DFT results

We ran r2SCAN+rVV10 on the band of the bend of NH bonded to three Al (the higher in wavenumber of 2 such; 2 modes per cell) at the reacting site before the step N-H* + HfCl4 → N-HfCl3* + HCl on (10-10) surface of AlN with one NH₂ group bonded to each outermost aluminum and one hydrogen atom to each outermost nitrogen (lateral cell size 0.9 nm²) and found that its intensity-weighted mean harmonic frequency is 1000 1/cm and its harmonic band position after H → D exchange is 767 1/cm.
We ran RPBE//rev-vdW-DF2 on the reaction Al(CH3)ClF* → AlClF* + CH3* on Al/Ir-terminated IrAl(110) (remark: an earlier saddle may be higher) and found that its reaction barrier measured from the adsorbed reactant is 0.33 eV and its transition-state energy referenced to the vapor-phase reactant is -0.82 eV.
When an O atom (in C5HF6O2; bonded to C, and to Hf of the surface; one of 2 alike) of reacted hexafluoroacetylacetone (enol) (split into C5HF6O2 (on Hf) and H (on O)) on bare monoclinic-phase HfO₂ (-111) substrate (surface coverage 0.76 nm⁻²) is calculated with PBEsol ΔSCF on r2SCAN+rVV10 geometries (remark: its lab check passed, but had no case like this; other products may be lower; less sure, as electrons probably drifted into a level that the hole pulls down), the BE(O 1s) relative to E_vac of the surface prior to adsorption (single-line experimental calibration) is 537.42 eV and the oxygen 1s core-electron binding energy shift (ΔCEBE) from the same level in the substrate is 1.77 eV.
We ran rev-vdW-DF2 on MoOI on (110)-oriented tetragonal MoSi₂ with a mixed Mo/Si terminating layer and found that its change in zero-point energy upon adsorption is 0.05 eV, its net charge of the adsorbed species by Bader analysis is -0.68 e, its ΔΦ_ads at an area of 1.25 nm² per adsorbate is 0.07 eV and its upper end of the adsorbate's harmonic vibrational spectrum is 725 1/cm.
When the metathesis reaction WCl₆(g) + SiH₃N(CH₃)₂(g) → W(N(CH₃)₂)Cl₅(g) + SiH₃Cl(g) is calculated with PBE0-D3(BJ)//ωB97X-D3(BJ) (remark: not checked against measurements), the ΔH_rxn at 298 K is -75.7 kJ/mol.
When CH₃NH* → CH₃N* + H* on the Si-terminated CoSi₂(111) surface is calculated with harmonic transition-state theory on RPBE//rev-vdW-DF2, the decadic logarithm of the forward rate coefficient in s⁻¹ at 200 °C is -0.7, the decadic logarithm of the forward rate coefficient in s⁻¹ at 300 °C is 1.8, the decadic logarithm of the forward rate coefficient in s⁻¹ at 400 °C is 3.6 and the log10 of the reverse rate coefficient in s⁻¹ per surface site at 300 °C, for unit coverages of the reacting species is 6.0.
We ran RPBE//rev-vdW-DF2 on CH3O adsorbed on Mo(110) precovered with 2.3 (Cp) per nm² (1.75 nm² cell) (remark: the same calculation in rev-vdW-DF2 missed its lab check on clean surfaces; the clean surface's cell may differ in width) and found that its ΔΔE_ads vs. clean surface (positive = weaker binding) is 0.38 eV.
We ran r2SCAN+rVV10 on a tetragonal P4mm BaTiO₃(001) ferroelectric capacitor with Cr(001) electrodes under short-circuit boundary conditions (single-domain TiO₂-terminated slab, 17 cation layers thick, bcc Cr constrained to the slab's in-plane lattice, abrupt contacts) (remark: not checked against measurements; sensitive to spin; carriers spilled into the film in r2SCAN+rVV10, so barriers and fields reflect a pinned band edge, not the interface) and found that its out-of-plane E-field in the film (negative if depolarizing) is -2.0 MV/cm.
When the V_Zr defect in monoclinic HfZrO₄ in Pc, monoclinic (net spin moment: 1 μB for charge -3, 0 μB for charge -4, metastable defect configuration for charge -4) is calculated with r2SCAN + one-dimensional multiphonon theory with HSE06 coupling (remark: one charge is never the lowest (negative U); the host also self-traps holes; from an extrapolated curve; near or past the s-wave limit, so it only shows fast capture; depends on where the coupling is taken; such values missed their lab check badly, and real capture can be far faster), the hole-capture cross section of the -4 charge state at 300 K, direct multiphonon process is 6.6e-14 cm².
When LaBi in Fm-3m (r2SCAN structure) is calculated with PBEsol + Boltzmann transport with a constant relaxation time (remark: the same calculation in r2SCAN missed its lab check on Hall coefficients for a constant mean free path; without dispersion, so weakly bound layers or chains may lie too far apart; the mean Hall coefficient's sign depends on the scattering that is assumed), the 295 K ordinary Hall coeff. (low field, − for electrons, + for holes) is -46.5 ×10⁻¹⁰ m³/C.
When the V_In defect in InP (net spin moment: 1 μB for charge 0, 2 μB for charge -1, metastable defect configuration for charge 0) is calculated with HSE (remark: the same atoms are lower as another defect; may be a broken-symmetry spin state; the spin is unsure; from an extrapolated curve; such values missed their lab check), the Franck–Condon shift dFC in charge state 0, from the geometry of charge state -1 is 0.30 eV and the Huang–Rhys factor in charge state 0, starting from the geometry of charge state -1 is 25.
When a Zn atom (neighbours O at 1.94, 1.95 and 1.95 Å; nearest metal Zn at 2.81 Å; 2.3 Å from the defect) at an O vacancy (charge +1; the missing O was bonded to 4 Zn; nearest metals Zn at 1.8 Å, Zn at 2.1 Å, Zn at 2.3 Å, Zn at 2.6 Å and Zn at 3.6 Å) in amorphous In-Zn-O with In:Zn = 1:5 is calculated with r²SCAN (remark: not checked against measurements; a learned potential made the glass; it may ionize in a larger cell; the isotropic part lacks core polarization; this form is never the stable one in HSE06), the zinc-67 isotropic hyperfine constant is 128 MHz, the ⁶⁷Zn hyperfine coupling Axx (smallest-magnitude principal value) is 121 MHz, the intermediate-magnitude ⁶⁷Zn A-tensor principal component is 123 MHz and the principal ⁶⁷Zn hyperfine coupling constant of largest magnitude is 141 MHz.
We ran rev-vdW-DF2 on Hf(NH₂)(HI)I₃/HfN(100) with mixed Hf/N termination (remark: the program warned about an electronic state) and found that its intra-adsorbate Hf–N bond length is 2.20 Å and its intra-adsorbate N–H bond length is 1.03 Å.
We ran r²SCAN on the Tiᵢ defect in alpha-Al₂O₃ and found that its nearest-neighbour Ti–O distance, charge state 0 is 2.15 Å.
We ran r2SCAN+rVV10 on a single Co adatom on the Cu(100) surface whose outermost layer is one-quarter Ni (remark: the added element's arrangement is assumed) and found that its distance to the closest Cu atom at the transition state for the easiest surface hop is 2.29 Å, its vertical distance above the clean surface's outermost atom at the saddle of the minimum-barrier hop is 1.78 Å, its q_Bader(TS), lowest-barrier hop is 0.19 e and its magnitude of the adatom's Hirshfeld magnetic moment (spin only) at the easiest hop's transition state is 2.16 μB.
When SiH₂Cl₂* → SiHCl₂* + H* on the Si-terminated Mo₃Si(110) surface is calculated with rev-vdW-DF2 (remark: this method missed its lab check; the top lies below the separated reactants or products), the reaction barrier measured from the adsorbed reactant is 0.15 eV and the transition-state energy referenced to the vapor-phase reactant is -1.41 eV.
When Si(100)-(2×1), with one OH and one H on each dimer, and every OH on the same side of the row, after replacing 1.7 OH per nm² by Cl (1.18 nm² cell) is calculated with RPBE//r2SCAN+rVV10 (remark: r2SCAN+rVV10 missed its lab check on level shifts), the vacuum-level shift ΔE_vac from the unmodified surface, with the slab-interior potential as reference is 0.61 eV.
We ran ωB97X-D3(BJ) on the activated complex in the gas-phase protolytic reaction between BCl₃ and HCOOH that yields BCl₂OCHO and HCl (singlet-state reaction) and found that its forming H–Cl bond length is 1.40 Å and its Mayer bond index for the forming H-Cl bond is 0.72.
When the reaction AlMe3 → AlMe2* + Me* (dissociative adsorption) on bare Rh(111) surface (0.99 nm² slab cell) is calculated with rev-vdW-DF2//r2SCAN+rVV10 (remark: not checked against measurements; its electronic state is in doubt; r2SCAN+rVV10's magnetism here may be an artefact), the adsorption energy of the reactant before it reacts (negative values mean binding) is -2.20 eV and the energy of reaction, from isolated reactants to product is -2.23 eV.
When the V_Ga defect in GaAs (ground-state configuration in each charge state) is calculated with HSE, the Fermi level above EV at which the stable charge state changes between -2 and -3, for a hydrostatic volume change of -1.5% is 0.711 eV, the Fermi level above EV at which the stable charge state changes between -2 and -3, for a hydrostatic volume change of +1.5% is 0.720 eV, the defect level (-2/-3) above Ev with +2% biaxial strain in the (001) plane, in the energetically preferred orientation is 0.596 eV, the ε(-2/-3) − E_VBM for the lowest-energy orientation under [110] uniaxial stress at -1% strain is 0.680 eV and the ε(-2/-3) − E_VBM for the lowest-energy orientation under [110] uniaxial stress at +1% strain is 0.699 eV.
We ran r2SCAN+rVV10 on one H2O molecule in amorphous SiOₓ with x = 1.75 (modelled as Si40O70) (at one cell's lowest site, centred 2.5 Å from the nearest atom of the undisturbed glass, closest contact H to O 1.88 Å, at rest) (remark: the glass is a bond-switching model) and found that its Bader charge q_mol of the molecule is 0.00 e, its maximum intramolecular bond distance is 0.972 Å, its Δr_max of the host atoms is 0.25 Å and its glass deformation energy E_def is 0.09 eV.
When gaseous BiMe3 is calculated with PBE0-D3(BJ), the interatomic distance between the central bismuth atom and the carbon atom of the ligand is 2.250 Å, the IAO net atomic charge on the central bismuth atom is 0.73 e and the Bader charge of the central Bi atom is 0.95 e.
When zinc- and titanium-codoped wurtzite AlN, with 8.33% and 8.33% of cation sites occupied, respectively ((0001) film, +3% biaxial strain, one Al₄₀Zn₄Ti₄N₄₈ SQS) is calculated with HSE06 on r2SCAN+rVV10 geometries (remark: this method missed its lab check), the calculated energy gap (counting any defect levels) is 2.9 eV.
We ran B2GP-PLYP-D3(BJ)//ωB97X-D3(BJ) on gaseous Ta(NtBu)Cl3 (name: (tert-butylimido)trichlorotantalum) (remark: not checked against measurements) and found that its vertical IP is 9.81 eV, its adiabatic ionisation potential (AIP) is 9.27 eV, its VEA is 0.55 eV, its adiabatic electron affinity (AEA) is 1.00 eV and its vertical detachment energy of the anion is 1.55 eV.
We ran rev-vdW-DF2 on the reaction dmap* + O* → CH3N(CH2)CH2CH(CH3)O* + OH* on Ni(111) (dmap: 1-dimethylamino-2-propoxide) (remark: this method missed its lab check) and found that its energy barrier measured from the isolated adsorbed reactants is 1.46 eV.
When an O atom (neighbours Ga at 1.80 Å (which has 4 O), Ga at 1.86 Å (4 O), Zn at 2.00 Å (4 O); 2.24 Å from the defect) at an O vacancy (charge +1; the missing O was bonded to 1 Ga and 2 Zn; nearest metals Zn at 1.6 Å, Zn at 2.0 Å, Ga at 2.8 Å, Ga at 3.2 Å and Ga at 3.4 Å) in amorphous Ga-Zn-O with Ga:Zn = 1:1 is calculated with HSE06 on r2SCAN geometries (remark: not checked against measurements; a learned potential made the glass; this form is never the stable one in HSE06), the Fermi contact coupling A_iso of ¹⁷O is -52.7 MHz, the smallest-magnitude principal value of the ¹⁷O hyperfine tensor is -46.1 MHz, the principal ¹⁷O hyperfine coupling constant of intermediate magnitude is -46.1 MHz and the principal value of A(¹⁷O) with the largest magnitude is -65.9 MHz.
We ran HSE on O substituting for N in a stack of orthorhombic Hf₀.₅Zr₀.₅O₂ sandwiched between TiN(111) electrodes (3.5 Å deep in the electrode from interface 1, site with 6 Ti nearest neighbours, areal density 6.3×10¹³ cm⁻²) (remark: one site in one model; run without spin) and found that its net Bader charge of the O atom is -1.49 e.
We ran RPBE ΔSCF on r2SCAN+rVV10 geometries on a C atom (bonded to 2 C and O, and to Ni of the surface) of intact adsorbed acetylacetone (enol) on bare NiSi(010), in the setting Pnma, whose b is the shortest axis (coverage 0.89 per nm²) (remark: not checked against measurements; the thin slab distorts; the surface is metastable, as it has a lower form) and found that its core-level C 1s binding-energy shift (relative to C bonded to O and 2 C in gaseous Hacac, 1.31, 1.38 and 1.49 Å from its heavy neighbours, after adding the adsorbate-free surface's work function) is -2.00 eV.
We ran r2SCAN with semicore states on an O atom (bonded to 2 In and 2 Zn at 2.07 to 2.19 Å) in amorphous indium gallium zinc oxide with an atomic ratio of In:Ga:Zn = 5:1:6 (non-defective cell, melt-quench realization 2) (remark: such values missed their lab check; a learned potential made the glass) and found that its C_Q (e²qQ/h) of ¹⁷O is -3.54 MHz.
We ran r²SCAN on an O atom (neighbours Ga at 1.84 Å (which has 3 O), Ga at 1.87 Å (4 O), In at 2.34 Å (5 O); 2.59 Å from the defect) at an O vacancy holding two H (charge 0; as two H on metals; the missing O was bonded to 2 In, 1 Ga and 1 Zn; nearest metals In at 2.0 Å, Ga at 2.3 Å, In at 2.5 Å, Zn at 2.5 Å and Zn at 3.4 Å) in reduced-density amorphous InGaZnO₄ (ρ = 4.75 g cm⁻³) (remark: such values missed their lab check; a learned potential made the glass) and found that its C_Q (e²qQ/h) of ¹⁷O is 5.23 MHz and its electric field gradient asymmetry parameter is 0.40.
When gaseous Ta(OH)5 is calculated with PBE0-D3(BJ), the dipole moment is 1.32 D, the highest occupied molecular orbital (HOMO) energy is -8.68 eV, the calculated HOMO–LUMO gap is 7.77 eV, the ZPVE is 174.5 kJ/mol, the standard molar entropy at 298 K is 407 J/(mol K) and the strongest infrared absorption peak, harmonic wavenumber is 632 1/cm.
When an H atom (of a hydroxyl; nearest O at 0.981 and 1.78 Å; its O has In at 2.18 Å (which has 6 O), In at 2.19 Å (6 O)) at interstitial H (charge +1; as a hydroxyl; nearest metals In at 2.7 Å, In at 2.7 Å, In at 2.7 Å, Ga at 3.0 Å and In at 3.3 Å) in amorphous In-Ga oxide (In:Ga = 1:1) is calculated with r²SCAN (remark: such values missed their lab check, which had only other elements; a learned potential made the glass), the ²H NMR quadrupolar coupling parameter C_Q is 0.245 MHz and the electric field gradient asymmetry parameter is 0.01.